DFT results

PBEsol predicts that ordered K0.75Li0.25NbO3 [R3m] has an E_f of -2.60 eV/atom. PBE gives ordered CdTe0.5Se0.25S0.25 [P-42m] a hole effective mass (harmonic mean over directions) of 0.130 m₀, an arithmetic mean of the Voigt and Reuss shear moduli of 13.87 GPa, a Hill-averaged Young's modulus of 37.32 GPa, a largest normal-mode wavenumber at the simulation cell's Brillouin-zone center of 224.2 cm-1, a ΔE_mix vs. P-43m Cd4Se3S and P-43m Cd4Te3S of 8.015 meV per atom and a ν_VRH of 0.346. PBEsol predicts that rock-salt InN(001) [Fm-3m] (14.0 Å film) has a N(E) within ~0.2 eV of E_F of 0.059 states/eV per atom. r2SCAN gives the (0001) surface of alpha-Ti [P63/mmc] (11.5 Å film) a N(E) within ~0.2 eV of E_F of 1.286 states/eV per atom. PBEsol predicts that ScZnInO4(11-20) [R3m] (8.5 Å film) has an electron affinity (EA) of 3.50 eV. PBE predicts that Fe replacing Si in YScSi2O7 [C2] (1 in 6) has a calculated widest band gap in the vicinity of the Fermi level of 1.554 eV and a calculated energy separation between the highest filled and lowest empty states of 0.722 eV. PBE+D3(BJ) predicts that a sheet of In3GaTe2Se2 [Cm] (2 layers) has an average nearest-neighbor distance ⟨d_NN⟩ of 2.656 Å, a thickness between the outermost atoms of 14.26 Å and an average layer spacing d_avg of 8.580 Å. PW91 gives a neutral vacancy on the Sc sublattice in Lu3ScS4 [Pm-3m] (32-atom cell, from the pure elements) (remark: doubtful: it includes the strain energy of another functional's geometry) a formation energy E_f of 0.28 eV. LDA gives a neutral Mo self-interstitial in TaMo2ReS8 [Pmm2] (24-atom cell, from the pure elements) (remark: doubtful: it includes the strain energy of another functional's geometry) a formation energy E_f of 2.00 eV. revPBE gives BeZnSnGeP4(100) [I-4] (5.4 Å film) (remark: doubtful: it includes the strain energy of another functional's geometry) a γ_surf of 0.87 J/m^2. r2SCAN+rVV10 gives PtAs [P63/mmc] a N(E) within ~0.4 eV of E_F of 0.472 states/eV per atom. PET-OMat-S (machine-learned potential) predicts that B replacing C in ordered Sn0.25Si0.75C [P-43m] (1 in 16) has an energy of substitution of 1.24 eV. PBE gives TiTaAl6(010) [C2/m] (9.5 Å film) a N(E) within ~0.2 eV of E_F of 0.585 states/eV per atom. RPBE gives Y2Lu2O3S3 [Pm] (remark: doubtful: it includes the strain energy of another functional's geometry) an E_f of -2.69 eV/atom. LDA gives a two-dimensional crystal of Mo3S4Se2 [Cm] (1 layer) an electron affinity (EA) of 3.98 eV. PET-OMat-S (machine-learned potential) gives the (110) surface of Mo [Im-3m] (13.4 Å film) a γ_surf of 2.78 J/m^2. Experimentally, Mo (Im-3m) has a mean surface energy of 1.96 J/m² (solid at melting point). PBE gives a neutral As-on-Ge antisite (next to 6 Ge) in Ge5As3 [Pm-3m] (32-atom cell, Ge-rich) a formation energy E_f of -0.71 eV. PBEsol gives KO3Br(11-20) [R3m] (15.1 Å film) a VBM depth below vacuum of 6.38 eV. LDA predicts that a (111) film of Cs2GeCl6 (about 11 Å thick) has a unit cell dimension a of 6.958 Å, an average nearest-neighbor distance ⟨d_NN⟩ of 2.555 Å and a thickness between the outermost atoms of 8.446 Å. HSE06 predicts that a two-dimensional crystal of MoSTe has a calculated widest band gap in the vicinity of the Fermi level of 1.552 eV and a calculated energy separation between the highest filled and lowest empty states of 1.552 eV. PBEsol predicts that ordered Si1.5Ge0.5C(100) [I-4m2] (9.8 Å film) (remark: doubtful: the k-mesh, or the interpolation on it, may be too coarse) has a N(E) within ~0.2 eV of E_F of 0.124 states/eV per atom. r2SCAN gives CdHfO3(11-20) [R3c] (11.0 Å film) a calculated smallest valence-to-conduction band gap at the same k-point of 2.789 eV. HSE06 gives Al6As5P(10-10) [P31m] (12.0 Å film) a calculated smallest valence-to-conduction band gap at the same k-point of 2.340 eV. PBEsol gives Pr2O3(0001) [P-3m1] (5.9 Å film) a WF of 3.18 eV. In the lab, Pr2O3 (phase not stated) shows a work function of 2.8 eV (apparent (Richardson) work function, thermionic emission).